At the DFT-LDA level, the (010) surface of Y2PdGe in P21/m (12.8 Å film) (remark: doubtful: it includes the strain energy of another functional's geometry) shows a surface energy γ of 1.44 J/m2.

According to TPSS, the (100) surface of RbAu2AsS4 in I222 (9.3 Å film) (remark: doubtful: it includes the strain energy of another functional's geometry) has a surface energy γ of 0.19 J/m2.

According to r2SCAN meta-GGA, the (10-10) surface of Sc2Co3Al in P63/mmc (13.0 Å film) (remark: doubtful: the reference from which the result counts may be unsound) has a surface energy γ of 1.73 J/m2.

At the HSE06 hybrid DFT level, the (10-10) hexagonal Sc3Rh2In3 surface in P-62m, no. 189 (12.8 Å film) (remark: doubtful: it includes the strain energy of another functional's geometry) shows a surface energy γ of 1.51 J/m2.

At the EAM (force field) level, the (11-20) rhombohedral Ta3W3Mo surface in R3m, no. 160 (4.5 Å film) shows a surface energy γ of 2.27 J/m2.

At the r2SCAN meta-GGA level, the (010) monoclinic La6BiSe5 surface in C2/m, no. 12 (19.5 Å film) shows a surface energy γ of 0.92 J/m2.

At the r2SCAN meta-GGA level, the (001) tetragonal Ag8Al surface in I4/mmm, no. 139 (6.1 Å film) shows a surface energy γ of 1.03 J/m2.

At the r²SCAN+rVV10 level, the (110) monoclinic FeBi2F8 surface in C2/m, no. 12 (11.5 Å film) shows a surface energy γ of 0.66 J/m2.

At the r2SCAN meta-GGA level, the (10-10) rhombohedral Sc3Rh4Zn surface in R-3m, no. 166 (5.1 Å film) shows a surface energy γ of 1.98 J/m2.

At the r2SCAN meta-GGA level, the (110) tetragonal Rh5Cu surface in P4/mmm, no. 123 (3.8 Å film) shows a surface energy γ of 2.53 J/m2.

At the MACE-MPA-0 (machine-learned potential) level, the (10-11) rhombohedral V3Cr2Al2 surface in R-3m, no. 166 (14.3 Å film) shows a surface energy γ of 2.50 J/m2.

According to r²SCAN+SOC, the (100) surface of TiPtSi2 in Pmn21 (8.0 Å film) (remark: doubtful: it includes the strain energy of another functional's geometry) has a surface energy γ of 1.15 J/m2.

At the MACE-MPA-0 (machine-learned potential) level, the (001) monoclinic TiTaO4 surface in P2/c, no. 13 (5.0 Å film) shows a surface energy γ of 0.69 J/m2.

At the HSE06 hybrid DFT level, the (11-20) hexagonal RbAuTe surface in P63/mmc, no. 194 (7.0 Å film) (remark: doubtful: it includes the strain energy of another functional's geometry) shows a surface energy γ of 0.16 J/m2.

At the GGA-PBEsol level, the (100) orthorhombic Ge9C surface in Imm2, no. 44 (7.7 Å film) shows a surface energy γ of 0.96 J/m2.

According to PET-OMAD-S (machine-learned potential), the (100) tetragonal Y3CBi surface in P4/mbm, no. 127 (6.9 Å film) (remark: doubtful) has a surface energy γ of 0.88 J/m2.

According to MACE-MPA-0 (machine-learned potential), the (100) monoclinic Cu2In2Sb surface in C2/m, no. 12 (4.3 Å film) has a surface energy γ of 0.47 J/m2.

At the r2SCAN meta-GGA level, the (100) tetragonal BaScSn surface in P4/nmm, no. 129 (5.0 Å film) shows a surface energy γ of 0.73 J/m2.

At the r2SCAN meta-GGA level, the (11-20) trigonal Nb2CuCS2 surface in P3m1, no. 156 (10.0 Å film) (remark: doubtful: it includes the strain energy of another functional's geometry) shows a surface energy γ of 1.43 J/m2.

According to r2SCAN meta-GGA, the (10-10) surface of MgScGa in P63/mmc (8.2 Å film) has a surface energy γ of 1.65 J/m2.

At the MACE-MPA-0 (machine-learned potential) level, the (11-20) rhombohedral Rb2K2CdP2 surface in R-3m, no. 166 (8.7 Å film) shows a surface energy γ of 0.23 J/m2.

At the GGA-PBEsol level, the (101) tetragonal TaMoN surface in P4/nmm, no. 129 (11.4 Å film) shows a surface energy γ of 3.53 J/m2.

At the r2SCAN meta-GGA level, the (11-20) hexagonal close-packed Sn surface (11.8 Å film) shows a surface energy γ of 0.32 J/m2. Measurements on Sn (I41/amd) find a mean surface energy of 0.685 J/m² (at the melting point).

At the r2SCAN meta-GGA level, the (110) surface of TiMnAl2 in P4/mmm (3.9 Å film) shows a surface energy γ of 1.66 J/m2.